First-principles data

We ran TASK on r2SCAN geometries on the shifted antiphase boundary (APB) on the (110) plane of cubic indium phosphide (InP) in F-43m, no. 216 (laterally translated relative to the ideal structure, repeat distance of 30 Å) (remark: not checked against measurements) and found that its theoretical band gap without the fault is 1.811 eV.

When the two-layer Shockley-type stacking fault with the Zhdanov sequence (6,2) on (0001) in hexagonal silicon carbide (SiC) in P6₃mc, no. 186 (4H stacking, Zhdanov indices ordered towards the Si face, biaxial ε∥ = −2%, negative for compression, fault periodicity 51 Å) is calculated with r2SCAN (remark: not checked against measurements), the theoretical band gap without the fault is 2.449 eV.

We ran TASK on r2SCAN geometries on the coherent twin interface on the (111) plane in cubic zinc selenide (ZnSe) in F-43m, no. 216 (rotation twin, 3% tensile strain normal to the plane, including the work done against that constant stress, repeat distance 34 Å) (remark: not checked against measurements) and found that its theoretical band gap without the fault is 2.736 eV.

We ran HSE06 on r2SCAN geometries on the coherent twin boundary on (111) in InSb in F-43m (a rotation twin, repeated every 34 Å) (remark: not checked against measurements; the cell has little or no gap) and found that its theoretical band gap without the fault is 0.251 eV.

We ran TASK on r2SCAN geometries on the intrinsic stacking fault on (111) in GaP in F-43m (under 2% compressive biaxial strain in the plane, repeated every 44 Å) (remark: not checked against measurements) and found that its theoretical band gap without the fault is 2.169 eV.

When the (111) ISF in cubic aluminum arsenide (AlAs) in F-43m, no. 216 (ε∥ = −2% (biaxial, in-plane, tension positive), repeat distance 46 Å) is calculated with r2SCAN (remark: not checked against measurements), the theoretical band gap without the fault is 1.641 eV.

When the (11-20) IDB* in hexagonal cadmium selenide (CdSe) in P6₃mc, no. 186 (laterally translated relative to the ideal structure, repeat distance of 30 Å) is calculated with TASK on r2SCAN geometries (remark: not checked against measurements), the theoretical band gap without the fault is 2.112 eV.